4H-SiC, Cr-for-Si substitution (CrSi), quasi-cubic Si site, spin moment 2 μB in charge state 0 and 3 μB in charge state -1 | HISS | mass-weighted structural difference ΔQ = (Σ m_i ΔR_i²)^½ between charge states 0 and -1: 0.80 amu^½ Å | maximum displacement of any atom between the q = 0 and q = -1 geometries: 0.11 Å
gas-phase reaction HfCl4 + cyclo[NHSiH2NHSiH2] → Hf(NHSiH2NHSiH2Cl)Cl3, second reactant: a molecular model of a silazane ring of two Si; surface modeled: silicon nitride | ωB97M-V//ωB97X-D3(BJ) | Eckart tunneling correction factor for the highest transition state at 100 °C: 1 | Eckart tunneling correction factor for the highest transition state at 200 °C: 1 | Eckart tunneling correction factor for the highest transition state at 300 °C: 1 | Eckart tunneling correction factor for the highest transition state at 400 °C: 1
Al/Ta co-substituted rutile TiO2 (1 Al and 1 Ta per 16 f.u., each replacing one Ti), lowest arrangement found, stress-free, space group Fmmm, the ideal rutile cell's axes a ≤ b, single domain at 0 K and fixed strain | DFT-PBEsol (remark: the same calculation in r2SCAN+rVV10 missed its lab check; functionals disagree over twofold along one direction; undoped rutile TiO2 comes out much too soft) | smallest principal component of the static permittivity tensor: 297 | middle principal value of the diagonalised static permittivity tensor: 399 | largest principal component of the total (electronic + ionic) static dielectric tensor: 570
pair of neutral Zn and La atoms in vacuum, lowest potential curve found, separated-atom asymptote set to zero | scalar-relativistic Hartree-Fock (remark: not checked against measurements) | interatomic potential at 2.2 Å: 2.891 eV | interatomic potential at 2.4 Å: 1.452 eV | interatomic potential at 2.6 Å: 0.681 eV
ZrO2 (zirconium oxide) (space group P42/nmc, tetragonal), P-for-Zr substitution (PZr) | DD-RSH-CAM (remark: this method missed its lab check) | (-1/+1) thermodynamic transition level above the valence band edge: 5.13 eV | (-1/+1) thermodynamic transition level below the conduction band edge: 1.54 eV
tetragonal (P42/nmc) HfO2 with uncompensated O vacancies on 4.69% of the O sites, unstrained Hf32O61 supercell | HSE06 on r2SCAN+rVV10 geometries (remark: not checked against measurements) | HOMO energy relative to the polar Pca2_1 phase, anion-aligned: 0.12 eV | E_CBM − E_CBM(polar Pca21 phase), aligned at the anions: 0.37 eV
oxygen vacancy in low-density amorphous InGaZnO4 (4.75 g/cm³), N = 168 atoms, sample 4 | HSE06 (relaxed in HSE06) + transition-state theory with r2SCAN prefactors (remark: a learned potential made the glass; not checked against measurements; corrected for the glass's own relaxation) | activation energy for defect diffusion (charge +2, 100–400 °C): 1.47 eV | log10 of the Arrhenius prefactor of the diffusivity in cm²/s for charge +2 between 100 and 400 °C: -1.2
gas-phase dissociation SnCl3(dmae)⁺ (rearranged) → SnCl3 + dmae⁺ (rearranged), dmae: 2-dimethylaminoethoxo | ωB97M-V//ωB97X-D3(BJ) (remark: not checked against measurements) | E_diss at 0 K: 0.31 eV
Ru6 adsorbed on single-layer 1T-HfS2, prior to any reaction with the substrate | r2SCAN+rVV10 (remark: this method missed its lab check; a larger cell may hold a lower, longer shape; rests on an intact structure that is metastable against reacting with the surface; the flat form isn't level) | energy of the heaped or upright form less the flat-lying form: 0.04 eV
Si (space group Fd-3m, cubic), periodically ordered alloy containing 1 Ga_Si per 16 Si lattice sites, neutral Si15Ga supercell, space group F-43m, (111)[11-2] shear, all other stress components relaxed | HSE06 on r2SCAN geometries (remark: not checked against measurements; a rough estimate, from a coarse k-mesh; earlier instabilities weren't tested) | theoretical strength in shear τ_th (estimated at the strain of the r²SCAN stress peak): 9.02 GPa
Al-doped m-Hf0.5Zr0.5O2 (P21/c), 6.25 cat% Al, with 1.56% compensating O vacancies, fully relaxed, single Hf15Zr15Al2O63 SQS | DFT-PBEsol (remark: not checked against measurements) | direction-averaged optical permittivity: 5.00
Ir(CH2CHCH2)(CH2CHCH)* on Al/Ir-terminated IrAl(110) | optB88-vdW//rev-vdW-DF2 (remark: the same calculation in rev-vdW-DF2 missed its lab check) | E_form (ref. Ir(s), CH4(g), H2(g)): 4.99 eV
ZrCp2Cl2 adsorbed on α-cristobalite SiO2(101) with 4.9 single silanols per nm², molecular adsorbate, areal density 0.61 nm⁻² | r2SCAN+rVV10 | surface distortion energy: 0.18 eV | deformation energy of the adsorbate: 0.01 eV | interaction energy of adsorbate and substrate frozen in their adsorbed geometries: -1.12 eV | adsorption energy contribution from nonlocal vdW correlation: -0.44 eV
initially bare Ir(111), after adsorbing 3.9 Cl per nm², reaction HCl(g) → Cl(surface) + 1/2 H2(g), 0.76 nm² cell | RPBE//r2SCAN+rVV10 (remark: r2SCAN+rVV10 missed its lab check) | average ΔE of reaction over the coverage range from zero to the present coverage: -0.27 eV
the gas-phase dissociation BCl2(NMe3)⁺ → BCl2 + NMe3⁺ | ωB97M-V//ωB97X-D3(BJ) (remark: not checked against measurements) | E_diss at 0 K: 4.13 eV
gaseous GaCl3(OMe2), name: trichloro(dimethyl ether)gallium | binary-encounter-Bethe (BEB) theory on Hartree-Fock orbitals with an ωB97M-V threshold (remark: not checked against measurements) | total ionisation cross section σ_ion for 12 eV electrons: 0.108 Å² | total ionisation cross section σ_ion for 15 eV electrons: 1.86 Å² | total ionisation cross section σ_ion for 20 eV electrons: 5.84 Å² | total ionisation cross section σ_ion for 30 eV electrons: 11.7 Å² | total ionisation cross section σ_ion for 50 eV electrons: 16.9 Å² | total ionisation cross section σ_ion for 70 eV electrons: 18.1 Å²